At the LAK + Landauer transport level, the (433) twin boundary in MoSi2 with the C11b structure (remark: the same calculation in r2SCAN missed its lab check on pure metals' clean boundaries; sensitive to the cell, as the crystal has few channels) shows an AR of 17.2 fΩ m², a mean electron reflection probability of 65.1 % and a Landauer conductance per unit area of 0.03792 ×10¹⁵ S/m².
According to transition-state theory on HSE06-D3(BJ)//r²SCAN+rVV10, the reaction N-H* + MoO2(acac)2 → N-MoO(OH)(acac)2* (MoO2(acac)2 = bis(acetylacetonato)dioxomolybdenum) on AlN(0001) surface terminated by NH2 on three quarters of the top Al and by NH3 on the remaining quarter (10 Pa gas pressure, 1.00 nm² cell) (remark: r2SCAN+rVV10 missed its lab check on sticking probabilities; a higher saddle may lie on the way; crowded by its periodic images; other bonds change too; the polar slab has an unscreened field; the product can fall back, so it assumes a further step that takes 1 s; with estimated vibrations) has a log10(net TOF / s⁻¹) at 150 °C, without competing reactions of -8.0, a log10(net TOF / s⁻¹) at 250 °C, without competing reactions of -9.8, a log10(net TOF / s⁻¹) at 350 °C, without competing reactions of -11.0 and a log10(net TOF / s⁻¹) at 450 °C, without competing reactions of -11.8.
At the r²SCAN+rVV10 level, MoO2Br2 adsorbed on amorphous HfO2 with 6.7 OH per nm² (1.19 nm² cell) (remark: one patch of a glass that a learned potential made) shows a difference in cell dipole moment, after minus before adsorption (positive if its positive end points outward) of -0.63 e Å, a zero-point energy correction to the adsorption energy of 0.04 eV and a ΔS_ads (harmonic, 250 °C, 1 bar) of -200 J/(mol K).
At the ωB97M-V/SMD//B3LYP-D4 level, the second intermediate in the aqueous cleavage of the Ti-O bond of TiF3-OTi(OH)3 (a cluster model of TiO2) by F⁻ (3 further explicit waters, etchant at 1 mol/L, a path on which the metal first binds the new group; at this point: with the bond whole and a new group other than water on the metal) shows a Wiberg bond order between the central Ti and the leaving O of 0.48, an IAO net charge q(Ti) of the central atom of 1.64 e and an IAO charge q(O) of the leaving atom of -0.80 e.
According to transition-state theory with Eckart tunneling on PBE0-D3(BJ)//ωB97X-D3(BJ), the gas-phase reaction Ni(dmap)2 + H → Ni(CH3N(CH3)CH2C(CH3)O)(dmap) + H2 (dmap: 1-dimethylamino-2-propoxide) (remark: not checked against measurements) has a base-10 logarithm of the limiting high-pressure rate constant k∞ in cm³ molecule⁻¹ s⁻¹ at 100 °C of -9.6, a base-10 logarithm of the limiting high-pressure rate constant k∞ in cm³ molecule⁻¹ s⁻¹ at 200 °C of -9.7, a base-10 logarithm of the limiting high-pressure rate constant k∞ in cm³ molecule⁻¹ s⁻¹ at 300 °C of -9.7 and a base-10 logarithm of the limiting high-pressure rate constant k∞ in cm³ molecule⁻¹ s⁻¹ at 400 °C of -9.7.
According to scalar-relativistic r²SCAN, an isolated pair of neutral C and Os atoms (lowest electronic state found, relative to the separate atoms) (remark: not checked against measurements) has a two-body interaction energy at 0.5 Å separation of 691.3 eV, a two-body interaction energy at 0.6 Å separation of 382.4 eV and a two-body interaction energy at 0.7 Å separation of 216.9 eV.
According to PBEsol on HSE06 geometries, interstitial F next to interstitial O in diamond cubic Si [Fd-3m] (charge 0, spin 1/2, about Cs symmetry, nucleus: Si with 4 Si at 2.35 to 2.37 Å, 3.16 Å from the atom with the most spin, mean of 2 alike) (remark: this charge is never the stable one) has a Voronoi spin population of the atom of 0.026 electrons.
According to r²SCAN+rVV10, Co_6/1T-HfS2 (monolayer) (remark: this method missed its lab check; reactions weren't searched for, so a lower one may exist) has an energy difference E(surface bonds broken) − E(lowest intact form) of -0.64 eV.
According to transition-state theory on optB88-vdW//r²SCAN+rVV10, the reaction [C2H2N3]H* + HfCp(NMe2)3 → [C2H2N3]Hf(C5H5)(NMe2)2* + HNMe2 (HfCp(NMe2)3 = (cyclopentadienyl)tris(dimethylamido)hafnium) at a full inhibitor layer of 1,2,4-triazole (bound by triazole → C2H3N3*; 3.8 per nm²), less one molecule per cell, on clean Ru(0001) (10 Pa gas pressure, 1.57 nm² cell) (remark: not checked against measurements; an unconfirmed saddle; with estimated vibrations) has an Arrhenius activation energy for reaction from the adsorbed state (250 °C) of 0.48 eV, a log10 of the rate constant from the adsorbed state in s⁻¹ at 250 °C of 3.7, a log10(k_−1/s⁻¹) for the reverse step at 250 °C of 6.9 and a log10 of the reactive sticking probability at 250 °C of -4.0.
At the r²SCAN+rVV10 level, the tetragonal P42/nmc phase of HfO2 with Gd (12.5% of cation sites) and Ge (6.25% of cation sites), charge-balanced by vacancies on 3.12% of the O sublattice (fully relaxed Hf26Gd4Ge2O62 supercell, one special quasi-random structure) (remark: not checked against measurements; the tetragonal cell is distorted, and is tetragonal only on average; 4f levels left out) shows a calculated bandgap energy (counting any defect levels) of 4.7 eV.
According to r²SCAN + a Boltzmann size-effect model, D022 niobium trialuminide (single-crystalline D0_22 phase, (110) top surface, in-plane current with I ⟂ [1-11], specularity parameter p = 0 at all surfaces) (remark: not checked against measurements; its bulk resistivity comes from a calculation that missed its lab check) has a square-wire resistivity at 295 K and 5 nm linewidth of 224 uOhm cm, a square-wire resistivity at 295 K and 10 nm linewidth of 126 uOhm cm and a square-wire resistivity at 295 K and 20 nm linewidth of 75.5 uOhm cm.
At the r²SCAN+rVV10 level, monolayer WSe2 with an adsorbed Ta_5 cluster (remark: this method missed its lab check; reactions weren't searched for, so a lower one may exist) shows an energy difference E(surface bonds broken) − E(lowest intact form) of -2.10 eV.
At the HISS level, F_i defect in amorphous In-Zn oxide, cation ratio In:Zn = 5:1 (fluoride site at q = -1, F–In bond lengths 2.19, 2.25 and 2.34 Å, EF at the CBM, referenced to ½F2) (remark: a learned potential made the glass; not checked against measurements; one site in one model) shows a defect formation energy E^f[X^q] for q = -1 of -3.37 eV.
According to PBE0-D3(BJ)/SMD//B3LYP-D4, Si(GeH3)F2-H + H2O (aqueous Si-H cleavage, SiGe cluster model) (3 additional explicit water molecules, pure water, associative mechanism) (remark: this method missed its lab check) has a Gibbs free energy barrier at 25 °C (largest rise from the reactants or any preceding minimum) of 56.5 kJ mol⁻¹ and a per-bond log10 TST rate (rate in s⁻¹) in water alone at T = 25 °C of 2.9.
At the optB88-vdW//r²SCAN+rVV10 level, the reaction Ru(tmm)(CO)3 → Ru(tmm)(CO)2* + CO (Ru(tmm)(CO)3 = tricarbonyl(trimethylenemethane)ruthenium) at a full inhibitor layer of butylamine (bound by BuNH2 → C4H11N*; 1.7 per nm²) on a-Si3N4 with 4.3 NH2/nm² and 4.3 NH/nm² (in-plane cell area 1.16 nm²) (remark: not checked against measurements; an unconfirmed saddle; its edge-sharing tetrahedra may be unusually reactive; one patch of a glass that a learned potential made; the reference layer relaxed to a lower form; the slab has a lower form) shows a TS energy relative to separated reactants of 0.85 eV, an Ea from the adsorbed state of 1.82 eV and an ETS(inhibited) − ETS(uninhibited), each at its best site of 0.14 eV.
According to DFT (r2SCAN), an O atom (bonded to 1 In, 1 Ga and 3 Zn; to 1 Ga and 3 Zn without the defect; 3.02 Å from the defect) at an O vacancy (charge 0; the missing O was bonded to 1 In, 2 Ga and 1 Zn; nearest metals In at 1.7 Å, Ga at 2.0 Å, Zn at 2.1 Å, Ga at 2.2 Å and In at 3.7 Å) in amorphous InGaZnO_x (In/Ga/Zn molar ratio 3/1/2) (remark: such values missed their lab check; a learned potential made the glass; it may ionize in a larger cell) has a ¹⁷O QCC (C_Q) of 2.46 MHz and an asymmetry parameter η of the electric field gradient tensor of 0.46.